## β-Si₃N₄(101̄0) slab capped with 4.5 NH₂/nm² and 4.5 NH/nm², etch step (*N)3Si(NH2) + H2O(g) → (*N)3Si(OH) + NH3(g) (H2O replacing NH2), 1.32 nm² cell
RPBE//r2SCAN+rVV10 results
remark: not checked against measurements
adsorption energy of the pre-reaction complex (negative if exothermic): -0.19 eV
reaction energy from separated reactants to separated products: -0.65 eV
ΔE_rxn (separated reactants → separated products, best site found): -0.80 eV
ΔE (separated reactants → adsorbed products): -0.69 eV
desorption energy E_des of the volatile product: 0.04 eV

## single gas-phase pair of neutral Sn and I atoms, lowest electronic state found, relative to the separate atoms
scalar-relativistic CCSD(T) results
remark: not checked against measurements
interatomic potential at 0.9 Å: 489.2 eV
interatomic potential at 1 Å: 310.9 eV
interatomic potential at 1.1 Å: 199.9 eV
interatomic potential at 1.2 Å: 131.1 eV
interatomic potential at 1.3 Å: 87.56 eV
interatomic potential at 1.4 Å: 59.19 eV

## amorphous GeS2, reaction Ge-S + H2O → Ge-OH + H-S of one molecule with one Ge-S bond, at one 2.23 Å bond picked as typical, with the attacked Ge bonded to 4 S, and the leaving S to 2 Ge at an angle of 109° to the bond
r2SCAN+rVV10 results
remark: not checked against measurements; a learned potential made the glass; other bonds change too
ΔE(free molecule + empty glass → pre-reaction complex): -0.28 eV

## a-InGaZnO (In:Ga:Zn = 3:1:2), O atom (bonded to 2 In and 1 Ga; 3.27 Å from the defect) at an O vacancy (charge +2; the missing O was bonded to 3 In and 1 Zn; nearest metals Zn at 1.9 Å, In at 1.9 Å, In at 2.6 Å, In at 2.9 Å and In at 3.0 Å)
HSE06 on r2SCAN geometries results
remark: such values missed their lab check; a learned potential made the glass
¹⁷O QCC (C_Q): 3.90 MHz

## cubic diamond (carbon), Cu on a lattice site, net spin 3 μB at charge 0 and 2 μB at charge -1
DD-r2SCAN results
remark: such values missed their lab check
vertical emission energy for recombination of a conduction band electron with the defect in charge state 0: 2.54 eV
vertical absorption energy for exciting an electron from the defect at charge -1 to the conduction band: 2.92 eV
vertical transition energy for radiative hole capture, initial charge state -1: 2.67 eV
E_opt (vertical), hole photoionization to the valence band from charge 0: 3.04 eV

## non-crystalline SiO₂ with 4.1 surface OH groups per square nanometer, reaction [C4H7O2]* + Ru(tmm)(CO)3 → [C4H7O2]Ru(tmm)(CO)2* + CO (Ru(tmm)(CO)3 = tricarbonyl(trimethylenemethane)ruthenium) at a full inhibitor layer of butanoic acid (bound by nPrCOOH + OH* → C4H7O2* + H2O; 3.4 per nm²), 1.45 nm² cell, gas at 10 Pa
transition-state theory on ωB97M-V//r2SCAN+rVV10 results
remark: not checked against measurements; an unconfirmed saddle; one patch of a glass that a learned potential made; the slab has a lower form; with estimated vibrations
log10 of the forward rate constant from the adsorbed state (s⁻¹) at 250 °C: -5.4

## pristine W(110), reaction Mo(NtBu)2(NMe2)2 → Mo(NtBu)2(NMe2)* + NMe2* (Mo(NtBu)2(NMe2)2 = bis(tert-butylimido)bis(dimethylamido)molybdenum) at a full inhibitor layer of bis(dimethylamino)dimethylsilane (bound by SiMe2(NMe2)2 → SiC4H12N* + C2H6N*; 1.3 per nm²), 1.48 nm² cell
rev-vdW-DF2//r2SCAN+rVV10 results
remark: not checked against measurements; the inhibitors move aside, over an unknown barrier
ΔE‡ relative to the separated reactants: 2.82 eV
E_TS − E_IS, with the adsorbed state as initial state (IS): 3.47 eV
increase in TS energy caused by the inhibitor, relative to the uninhibited surface, each at its best site: 7.57 eV

## the reaction AlH(Cp)* → AlH* + (Cp)* on Al-terminated Al3Ta(110)
optB88-vdW//rev-vdW-DF2 results
remark: the same calculation in rev-vdW-DF2 missed its lab check; the saddle has no imaginary mode on a rigid slab
activation energy from the adsorbed reactant: 0.70 eV

## diamond cubic silicon, Ga on a lattice site neighboring a Li interstitial defect, charge 0, atom: Si with 3 Si at 2.35 to 2.38 Å, 1 Ga at 2.43 Å and 1 Li at 2.70 Å, 2.4 Å from the defect
HSE06 ΔSCF on r2SCAN geometries results
remark: such values missed their lab check; one k-point can split like atoms by about 0.3 eV; the frozen core may make Si's shifts 10 to 20% too large
binding-energy shift of the Si 2p photoemission peak from its position in the defect-free material: -0.28 eV

## gaseous SbI2⁻, triplet, anion of: antimony diiodide
PBE0-D3(BJ)//ωB97X-D3(BJ) results
remark: a ground state's spin is unsure
singlet–triplet electronic energy gap (E_S − E_T): 0.08 eV

## non-crystalline Ta₂O₅ with 4.7 surface OH groups per square nanometer, MoO2Cl2 adsorbed on a full inhibitor layer of trimethoxy(propyl)silane (bound by Si(nPr)(OMe)3 + H* → SiC5H13O2* + CH4O; 1.6 per nm²), 1.27 nm² cell
transition-state theory on r2SCAN+rVV10 results
remark: not checked against measurements; one patch of a glass that a learned potential made; the slab has a lower form; with estimated vibrations
Arrhenius activation energy for molecular desorption (400 °C): 0.94 eV
log10 of the frequency factor for molecular desorption in s⁻¹ at 400 °C: 17.8
log10 of the rate constant for non-dissociative desorption in s⁻¹ at 250 °C: 8.8
log10 of the rate constant for non-dissociative desorption in s⁻¹ at 400 °C: 10.8
log10 of the rate constant for non-dissociative desorption in s⁻¹ at 550 °C: 12.1

## CuAl(310) surface (C2/m), outer planes as cut: Cu/Cu/Al/Cu at depths of 0.0/0.3/0.5/0.8 Å, axes: 12.1 × 4.1 × 6.9 Å
r2SCAN+rVV10//rev-vdW-DF2 results
remark: not checked against measurements
γ_surf (at mid-range chemical potentials): 2.11 J/m2